Computed values

PBE+D3(BJ) run on AgInSe2 (space group P4/nmm), (100) surface, 3.9 Å film (remark: doubtful: it includes the strain energy of another functional's geometry) finished: specific surface energy = 0.4 J/m²
r2SCAN+D4 run on L12 Ag3Mg, (111) face, 7.1 Å thin film (remark: doubtful: it includes the strain energy of another functional's geometry) finished: specific surface energy = 1.1 J/m²
GGA-PBE run on CoFe (space group Pm-3m), (110) surface, 11.9 Å film (remark: doubtful: it includes the strain energy of another functional's geometry) finished: specific surface energy = 2.3 J/m²
MS2 run on rocksalt SnSe, (001) face, 17.8 Å thin film finished: specific surface energy = 0.2 J/m²
MACE-MPA-0+D3(BJ) (machine-learned potential) run on BiSb3SeTe5 (space group Cm, No. 8), (010) face, 4.3 Å thin film finished: specific surface energy = 0.4 J/m²
GGA-PBE run on WMo (space group Cmmm), (100) surface, 9.4 Å film (remark: doubtful: it includes the strain energy of another functional's geometry) finished: specific surface energy = 3.8 J/m²
GGA-PBE run on Zn5SSe4 (space group R3m, No. 160), (11-20) face, 4.0 Å thin film finished: specific surface energy = 0.2 J/m²
GGA-PBE run on Al2Ga (space group C2/m, No. 12), (001) face, 18.8 Å thin film finished: specific surface energy = 0.7 J/m²
PET-MAD-S 1.6 (machine-learned potential) run on ZnMg2O3 (space group P-3m1, No. 164), (10-10) face, 10.4 Å thin film finished: specific surface energy = 2.9 J/m²
GGA-PBEsol run on NbTaP2 (space group Pc, No. 7), (010) face, 4.7 Å thin film finished: specific surface energy = 2.3 J/m²
PET-OMat-S (machine-learned potential) run on C54 TiSi2 (space group Fddd, No. 70), (010) face, 6.1 Å thin film finished: specific surface energy = 1.8 J/m²
DFT-LDA run on TiPdSi2 (space group Pmn21), (100) surface, 7.8 Å film (remark: doubtful: it includes the strain energy of another functional's geometry) finished: specific surface energy = 1.5 J/m²